DFT results

| formula | space group | system | functional | result |
|---|---|---|---|---|
| CuAlSeS | Cc | temperature: 600, bands: hse06, carriers: holes, doping: 19 | AMSET without the carriers' screening of phonons (r2SCAN's bands fitted to HSE06's, with spin-orbit coupling) | p-type Seebeck coefficient S (10¹⁹ cm⁻³, 600 K, AMSET) 417 μV/K; peak thermoelectric power factor (PF) for holes calculated with AMSET at 600 K 12.7 μW/(cm K²); doping-optimised p-type AMSET power factor along the most favourable axis at 600 K 14.6 μW/(cm K²); AMSET p-type PF_best/PF_worst at 600 K and the optimal doping for the best axis 1.3; p-type zT_max at 600 K for an assumed κ_lat 0.40 |
| orthorhombic AgCd2InS4 | Pmn2_1, no. 31 | temperature: 600, bands: hse06, carriers: holes, doping: 19 | AMSET without the carriers' screening of phonons (r2SCAN's bands fitted to HSE06's, with spin-orbit coupling) | p-type Seebeck coefficient S (10¹⁹ cm⁻³, 600 K, AMSET) 480 μV/K; peak thermoelectric power factor (PF) for holes calculated with AMSET at 600 K 7.9 μW/(cm K²); doping-optimised p-type AMSET power factor along the most favourable axis at 600 K 9.2 μW/(cm K²); AMSET p-type PF_best/PF_worst at 600 K and the optimal doping for the best axis 1.3; p-type zT_max at 600 K for an assumed κ_lat 0.38 |
| tetragonal Ag2CdGeTe4 | I-4, no. 82 | - | AMSET without the carriers' screening of phonons (r2SCAN's bands fitted to HSE06's, with spin-orbit coupling) | p-type Seebeck coefficient S (10¹⁹ cm⁻³, 600 K, AMSET) 369 μV/K; inverse hole lifetime due to polar phonons in the impurity-free crystal at 600 K 53.4 per ps; POP share of the total hole scattering rate at 600 K (pure crystal) 87 %; AMSET-predicted p-type electrical conductivity at a carrier density of 10¹⁹ cm⁻³ and T = 600 K 66 S/cm |
| cubic Tl3NbSe4 | I-43m, no. 217 | - | AMSET without the carriers' screening of phonons (r2SCAN's bands fitted to HSE06's, with spin-orbit coupling) | p-type Seebeck coefficient S (10¹⁹ cm⁻³, 600 K, AMSET) 493 μV/K; inverse hole lifetime due to polar phonons in the impurity-free crystal at 600 K 389.0 per ps |
| rhombohedral BaPb3Te4 | R-3m, no. 166 | temperature: 600, bands: hse06, carriers: holes, doping: 19 | AMSET without the carriers' screening of phonons (r2SCAN's bands fitted to HSE06's, with spin-orbit coupling) | p-type Seebeck coefficient S (10¹⁹ cm⁻³, 600 K, AMSET) 411 μV/K; peak thermoelectric power factor (PF) for holes calculated with AMSET at 600 K 9.2 μW/(cm K²); doping-optimised p-type AMSET power factor along the most favourable axis at 600 K 10.5 μW/(cm K²); AMSET p-type PF_best/PF_worst at 600 K and the optimal doping for the best axis 1.5; p-type zT_max at 600 K for an assumed κ_lat 0.44 |
| InGaAsP | R3m | temperature: 600, bands: hse06, carriers: holes, doping: 19 | AMSET without the carriers' screening of phonons (r2SCAN's bands fitted to HSE06's, without spin-orbit coupling) | p-type Seebeck coefficient S (10¹⁹ cm⁻³, 600 K, AMSET) 373 μV/K; peak thermoelectric power factor (PF) for holes calculated with AMSET at 600 K 30.9 μW/(cm K²); doping-optimised p-type AMSET power factor along the most favourable axis at 600 K 42.2 μW/(cm K²); AMSET p-type PF_best/PF_worst at 600 K and the optimal doping for the best axis 5.0; p-type zT_max at 600 K for an assumed κ_lat 1.09 |
| tetragonal zinc orthostannate | P4_122, no. 91 | temperature: 600, bands: hse06, carriers: holes, doping: 19 | AMSET without the carriers' screening of phonons (r2SCAN's bands fitted to HSE06's, with spin-orbit coupling) | p-type Seebeck coefficient S (10¹⁹ cm⁻³, 600 K, AMSET) 636 μV/K; peak thermoelectric power factor (PF) for holes calculated with AMSET at 600 K 5.8 μW/(cm K²); doping-optimised p-type AMSET power factor along the most favourable axis at 600 K 6.3 μW/(cm K²); AMSET p-type PF_best/PF_worst at 600 K and the optimal doping for the best axis 1.3; p-type zT_max at 600 K for an assumed κ_lat 0.33 |
| rhombohedral Sb2Te2S | R-3m, no. 166 | - | AMSET without the carriers' screening of phonons (r2SCAN's bands fitted to HSE06's, with spin-orbit coupling) | p-type Seebeck coefficient S (10¹⁹ cm⁻³, 600 K, AMSET) 198 μV/K; inverse hole lifetime due to polar phonons in the impurity-free crystal at 600 K 61.6 per ps; POP share of the total hole scattering rate at 600 K (pure crystal) 95 %; AMSET-predicted p-type electrical conductivity at a carrier density of 10¹⁹ cm⁻³ and T = 600 K 164 S/cm |